Simulation summary

Compound  Space group  Method  Remark  Ratio of bulk modulus to shear modulus  Compressional wave velocity [km/s]  Shear wave velocity [km/s]  Debye-averaged speed of sound [km/s]  Debye temperature θ<sub>D</sub> [K]  Minimum lattice contribution to the thermal conductivity [W/mK]
Na<sub>3</sub>B<sub>3</sub>O<sub>5</sub>(OH)<sub>2</sub>  Pnma  r2SCAN  -  2.41  6.04  3.12  3.50  483  1.5
K<sub>2</sub>SnAs<sub>2</sub>Se<sub>6</sub>  P-3  r2SCAN+rVV10  -  1.98  3.37  1.85  2.06  201  0.42
Mn<sub>3</sub>Pd<sub>7</sub>  C2/m  r2SCAN  metallic, and in good metals electrons carry most of the heat  2.69  4.80  2.39  2.69  325  0.88
Ca<sub>5</sub>Pd<sub>6</sub>Si<sub>6</sub>  Im-3m  r2SCAN  metallic, and in good metals electrons carry most of the heat  1.69  5.50  3.16  3.51  390  0.92
Pd<sub>5</sub>InSi  P4/mmm  r2SCAN  metallic, and in good metals electrons carry most of the heat  2.87  4.90  2.39  2.69  320  0.86
CsBaTaS<sub>4</sub>  P2<sub>1</sub>/m  r2SCAN+rVV10  -  2.20  2.24  1.19  1.33  124  0.25
Nb2MnPd9  P4/mmm  r2SCAN  metallic, and in good metals electrons carry most of the heat  2.23  5.30  2.80  3.13  377  0.99
La<sub>5</sub>Al<sub>2</sub>Ge  I4/mcm  r2SCAN  metallic, and in good metals electrons carry most of the heat  1.95  3.70  2.04  2.28  218  0.45
CuMn3Cr8S16  R3m  r2SCAN  metallic, and in good metals electrons carry most of the heat  2.73  6.01  2.98  3.35  379  0.97
TiMoAs<sub>2</sub>  Pmc2<sub>1</sub>  r2SCAN  metallic, and in good metals electrons carry most of the heat  1.66  5.95  3.43  3.81  444  1.1
Pd<sub>6</sub>ZnAs  P4/mmm  r2SCAN  metallic, and in good metals electrons carry most of the heat  4.20  4.54  1.93  2.18  265  0.78
Sr2NiSi3  Fmmm  r2SCAN  metallic, and in good metals electrons carry most of the heat  1.41  5.85  3.53  3.90  413  0.91
Mg<sub>30</sub>ZnCrO<sub>32</sub>  P4/mmm  r2SCAN+U  -  1.37  9.37  5.70  6.30  889  2.6
ScCoCu  Imma  r2SCAN  metallic, and in good metals electrons carry most of the heat  2.45  5.46  2.81  3.15  387  1.1
RuB<sub>4</sub>  Pmmn  r2SCAN  metallic, and in good metals electrons carry most of the heat  1.35  9.68  5.90  6.52  968  3.0
BaC<sub>2</sub>  C2/c  r2SCAN  -  4.02  3.79  1.64  1.85  193  0.48